First-principles data

When HexSH adsorbed on amorphous SiO2 with 4.1 Si-CH3 per nm² (undissociated, 0.69 molecules/nm²) is calculated with r2SCAN+rVV10 (remark: not checked against measurements; one small patch, and a learned potential made the glass), the energy of adsorption, negative when adsorption is favorable is -0.63 eV.